Computed values

r2SCAN+rVV10 run on a-SiO2 surface, OH coverage 4.1 nm⁻², etch step (*O)3Si(OH) + HF(g) + HF(g) → (*O)2SiF(OH) + *OH + HF(g) (HF breaking the Si-O back bond, with a second HF as the proton's relay), at one SiO₄ unit with initial-state Si–O distances of 1.59, 1.61, 1.64 and 1.65 Å, lateral cell area 1.45 nm² (remark: one patch of a glass that a learned potential made; one site of one small amorphous model; the surface is metastable, as it has a lower form) finished: zero-point correction to the co-adsorption energy of both molecules before reaction = 0.16 eV, zero-point correction to the reaction energy (from the separated reactants to the separated products) = 0.10 eV
CCSD(T)//ωB97X-D3(BJ) run on gas-phase TiF3 fragmenting into TiF2 and atomic fluorine (remark: not checked against measurements) finished: bond dissociation energy at 0 K = 6.47 eV
ωB97M-V//ωB97X-D3(BJ) run on the gas-phase dissociation Si(SiMe3)Cl3 → SiCl3 + SiMe3 (remark: not checked against measurements) finished: bond dissociation energy at 0 K = 3.66 eV
rev-vdW-DF2 run on oxygen adatom on free-standing single-layer 1T-SnSe2 finished: most stable charge with Fermi level in mid gap = 0.00 e
rev-vdW-DF2//r2SCAN+rVV10 run on w-CoO(0001) with a bridging OH density of 5.7 × 10¹⁴ cm⁻² (Co native oxide model), reaction [C4H9S]* + HfCl4 → Cl* + [C4H9S]HfCl3 at a full inhibitor layer of butanethiol (bound by BuSH + OH* → C4H9S* + H2O; 5.7 per nm²), less one molecule per cell,, 1.40 nm² supercell (remark: not checked against measurements; from a constrained structure, not a true saddle; the constraint may raise the top; the products lie above the transition state; this method nearly closes the oxide's gap) finished: transition-state energy (relative to the separated reactants) = 0.73 eV
r2SCAN+rVV10 run on porous organosilicate glass (SiCOH) with a CH3:Si ratio of 2:3 (Si27C18O45H54 model), reaction Si-CH3 + HF → Si-F + CH4 of one molecule with one Si-CH3 bond, at one 1.84 Å bond picked for a low product, with the attacked Si bonded to 3 O and 1 C, and the leaving C to 3 H and 1 Si at angles of 109°, 111° and 113° to the bond, in the product (remark: the glass is a bond-switching model) finished: distance from the attacked Si to the molecule's F = 1.59 Å
rev-vdW-DF2 run on the reaction CCHCO* → CHC* + CO* on Rh(211) finished: C-C distance in the transition state (breaking bond) = 1.75 Å, magnitude of the transition state's imaginary frequency (rigid slab) = 441 cm-1, net Bader charge on the adsorbate in the transition state = -0.54 e, zero-point correction to the forward barrier = -0.06 eV
r2SCAN+rVV10//rev-vdW-DF2 run on CH3C(O)2CHC(CH3)O* → CH3C(O)2CHC(CH2)O* + H* on Mo(111) (remark: the same calculation in rev-vdW-DF2 missed its lab check) finished: activation barrier from the adsorbed reactant = 0.19 eV
PW6B95-D3(BJ)//ωB97X-D3(BJ) run on the gas-phase ligand exchange Ir(acac)(CO)2 + AlH3 → IrH(CO)2 + AlH2(acac), acac: acetylacetonate (remark: not checked against measurements) finished: reaction enthalpy at 298 K = -78.9 kJ/mol
r2SCAN+rVV10 + harmonic transition-state theory on rescaled r2SCAN geometries and vibrations run on Ni2Si (Pnma), diffusion of interstitial F, HF/H2 atmosphere with 1 bar of each gas, along the fastest direction [010], extrapolated from the dilute regime assuming no compound forms (remark: not checked against measurements) finished: log10 of the permeability in atoms/(m s) (100 °C) = -39.0, log10 of the permeability in atoms/(m s) (400 °C) = -14.0, log10 of the permeability in atoms/(m s) (800 °C) = -2.2
HSE06+D3(BJ) run on an O dangling bond (backed by one Hf) near the interface of amorphous HfO2 on monolayer WSe2, 1.3 Å into the amorphous HfO2 from interface 1 (remark: one site in one model; one charge is only metastable; this method missed its lab check) finished: transition level above valence band of monolayer WSe2 (0/-1) = -0.04 eV, transition level below conduction band of monolayer WSe2 (0/-1) = 1.79 eV, transition level above valence band of amorphous HfO2 (0/-1) = 2.32 eV, transition level below conduction band of amorphous HfO2 (0/-1) = 3.24 eV
DFT-PBEsol run on GaN in the zinc blende structure with magnesium occupying 2.08% of the cation sites and oxygen 2.08% of the anion sites, no applied stress, one SQS realization with cell contents Ga47MgN47O (remark: not checked against measurements) finished: energy relative to the wurtzite phase = 13.2 meV per formula unit
r2SCAN + Boltzmann transport with a constant relaxation time run on delta-TaN, r2SCAN lattice parameters and atomic positions (remark: this method missed its lab check on Hall coefficients for a constant mean free path; the lattice has imaginary phonons at 295 K in one or more functionals) finished: ordinary weak-field Hall coefficient at 295 K (negative if electron-like) = -0.555 ×10⁻¹⁰ m³/C
DFT-PBEsol run on LaRuSi3 (I4mm), r2SCAN structure finished: product ρλ of resistivity and mean free path (constant mean free path, along a) = 20.8 ×10⁻¹⁶ Ω m², product ρλ of resistivity and mean free path (constant mean free path, along c) = 12.4 ×10⁻¹⁶ Ω m², product ρλ of resistivity and mean free path (constant mean free path, from the conductivity's mean over directions) = 16.9 ×10⁻¹⁶ Ω m²
optB88-vdW//rev-vdW-DF2 run on CH3 adsorbed on Si/Ti-terminated C54-TiSi2(131) (axes a < b < c) (remark: the same calculation in rev-vdW-DF2 missed its lab check) finished: adsorption energy (negative if bound) = -2.30 eV, formation energy (against CH4(g) and H2(g)) = 0.11 eV
transition-state theory on r2SCAN on r2SCAN+rVV10 geometries run on Al2SiO5 glass, one H2O molecule (remark: not checked against measurements; a learned potential made the glass; for the intact gas, which may also react with the glass; uncertain by an order of magnitude or more; a real film may be far more permeable; in some cells a lower path may be missing, or one of the path's saddles is unconfirmed, so the barrier may be too low) finished: log10 of the permeability in mol/(m s Pa) (dilute gas, 200 °C, median over 5 cells) = -28.3, log10 of the permeability in mol/(m s Pa) (dilute gas, 400 °C, median over 5 cells) = -24.7, log10 of the permeability in mol/(m s Pa) (dilute gas, 900 °C, median over 5 cells) = -21.0
r2SCAN-D4/SMD//B3LYP-D4 run on Ge–Si bond cleavage in GeH(SiH3)(OH)-SiH3 (a cluster model of SiGe) by HF in aqueous solution, plus 3 explicit H2O, etchant conc. 1 M, proceeding directly with no adduct on a path other than the lowest found (remark: this method missed its lab check; ωB97M-V's barriers for Ge and SiGe are far above those from measured etch rates) finished: Gibbs energy barrier at 25 °C (largest rise from the reactants or any minimum reached first) = 157.5 kJ/mol
B2GP-PLYP-D3(BJ)//ωB97X-D3(BJ) run on gas-phase TaOI2 fragmenting into TaI2 and atomic oxygen (remark: not checked against measurements; a ground state's spin is unsure) finished: bond dissociation energy at 0 K = 8.34 eV
DFT-PBEsol run on Sr4Ti3O10 member of the Ruddlesden-Popper homologous series, (001) film at +2% biaxial strain, space group Aea2, the ideal Ruddlesden-Popper cell's axes a ≤ b, single domain at 0 K and fixed strain (remark: the same calculation in r2SCAN+rVV10 missed its lab check; the cell is polar, so this may be a frozen ferroelectric's response) finished: lowest principal static permittivity = 30.5, middle principal static permittivity = 60.7, highest principal static permittivity = 97.7
a collision-limit estimate on ωB97M(2)//PBE0-D3(BJ) run on gas-phase reaction AlF3(CO) → AlF3 + CO (remark: not checked against measurements) finished: log10 of an upper bound on the high-pressure rate constant in s⁻¹ (200 °C) = 10.3, log10 of an upper bound on the high-pressure rate constant in s⁻¹ (300 °C) = 11.4, log10 of an upper bound on the high-pressure rate constant in s⁻¹ (400 °C) = 12.2
scalar-relativistic LDA run on isolated neutral Na–As atom pair, lowest electronic state found, relative to the separated-atom limit (remark: not checked against measurements) finished: interaction energy (0.5 Å apart) = 728.6 eV, interaction energy (0.6 Å apart) = 427.9 eV, interaction energy (0.7 Å apart) = 254.7 eV, interaction energy (0.8 Å apart) = 150.7 eV, interaction energy (0.9 Å apart) = 90.88 eV, interaction energy (1 Å apart) = 56.61 eV
DFT-PBEsol run on Si(100)-(2×1), with one H on each dimer atom, band of the symmetric C-H stretch of CH3 bonded to O (2 modes per cell) at the reacting site after the step Si-H* + Si(nPr)(OMe)3 → Si-Si(nPr)(OMe)2* + MeOH, 1.2 nm² cell (remark: the product may have lower forms) finished: mean length of the stretching bonds = 1.109 Å
RPBE//r2SCAN+rVV10 run on unpassivated clean InN(11-20) surface, reaction Si (adatom) + In (top layer) → Si (top layer) + In (adatom) (an adatom's exchange into the top layer), 1.40 nm² surface cell (remark: not checked against measurements) finished: reaction energy = -2.32 eV, reaction energy (to the product, at the best site found) = -2.97 eV
optB88-vdW//r2SCAN+rVV10 run on Cu2O(100) with 5.6 bridging OH per nm² (a model of copper's native oxide), carrying the product of Mo(CO)6 → Mo(CO)5* + CO, reaction Mo(CO)5* + H2 → Mo(CO)4(H2)* + CO, 1.43 nm² supercell (remark: not checked against measurements) finished: reaction energy (from the separated reactants to the adsorbed products) = 0.90 eV, reaction energy (from the separated reactants to the separated products) = 1.20 eV, desorption energy of the gaseous product = 0.30 eV
B3LYP-D4/C-PCM run on the third transition state in the aqueous cleavage of the Si-Ge bond of Si(GeH3)(OH)2-GeH3 (a cluster model of SiGe) by HF, 3 further explicit waters, etchant at 1 mol/L, associative path; at this point: H transfer finished: Si-Ge distance (bond to the leaving group) = 4.410 Å, magnitude of the imaginary frequency = 469 cm-1
r2SCAN on r2SCAN+rVV10 geometries run on organosilica glass (SiCOH) with equimolar CH3 and Si (model composition Si22C22O33H66), reaction Si-CH3 + HCl → Si-Cl + CH4 of one molecule with one Si-CH3 bond, site-averaged over 3 representative bonds (remark: the same calculation in r2SCAN+rVV10 missed its lab check on reaction energies; the glass is a bond-switching model) finished: reaction energy (from the free gas and the empty glass, with the by-product removed to the gas, negative if favourable) = -1.12 eV
PBE0-D3(BJ)//ωB97M-V run on gas-phase reaction Ir(iPr-amd)(chd) + NH3 → Ir(NH2)(chd) + HiPr-amd, chd: 1,3-cyclohexadiene, iPr-amd: N,N'-diisopropylacetamidinato (remark: not checked against measurements; the saddle lies below the separated products; the barrier from the reactants' complex may be much higher) finished: activation enthalpy at 298 K (one step, from separated reactants) = 24.1 kJ/mol
RPBE//rev-vdW-DF2 run on the reaction cyclo[CCCHCHCH]* → CHCHCHCC* on Mo/N-terminated β-Mo2N(001) finished: activation barrier from the adsorbed reactant = 1.26 eV
DFT-r2SCAN run on amorphous InGaZnO4 (cooled at 270 K/ps), O atom (bonded to 2 In and 1 Ga; 3.28 Å from the defect) at an O vacancy (charge +2; the missing O was bonded to 2 In, 1 Ga and 1 Zn; nearest metals In at 2.3 Å, Zn at 2.5 Å, In at 3.0 Å, Ga at 3.3 Å and Ga at 3.4 Å) (remark: not checked against measurements; a learned potential made the glass; includes a lasting rearrangement of the glass; without the cell's charged background, about 0.2 eV higher per unit of positive charge; with the core hole its sign may differ) finished: initial-state O 1s binding-energy shift (relative to its element's mean in the defect-free film) = 0.22 eV, initial-state O 1s binding-energy shift (relative to the same atom without the defect) = 0.41 eV
scalar-relativistic r2SCAN run on isolated neutral F–Hg atom pair, lowest-energy state found, ratio of the interatomic potential to the unscreened nuclear repulsion (remark: not checked against measurements) finished: screening function (0.25 Å apart) = 0.168, screening function (0.3 Å apart) = 0.129, screening function (0.35 Å apart) = 0.101, screening function (0.4 Å apart) = 0.0811, screening function (0.45 Å apart) = 0.0656, screening function (0.5 Å apart) = 0.0532
DFT-HSE06 run on ζ-Nb2O5, Zn at an interstitial site (Zn_i) (remark: a lower state may be missing; a further charge may be stable; this method missed its lab check) finished: highest stable charge = 2 e, lowest stable charge = 0.00 e
HISS run on oxygen vacancy in amorphous indium–gallium–zinc oxide (In:Ga:Zn atomic ratio 1:4:1), number of atoms: 174, sample index: 4, Fermi level: CBM, reference: ½O2 (remark: a learned potential made the glass; not checked against measurements) finished: formation energy at the most stable site (charge +2) = 3.78 eV, formation energy at the most stable site (charge 0) = 2.50 eV